DFT results

Within RPBE, Cu at the grain boundary of a Σ7 (321)[-111] symmetric tilt bicrystal of bcc Mo (areal solute density 1.08 atoms/nm²) (remark: the same calculation in r2SCAN missed its lab check) is found to have an impurity segregation energy at its preferred segregation site, relative to its preferred site in bulk molybdenum (negative if bound) of -0.86 eV.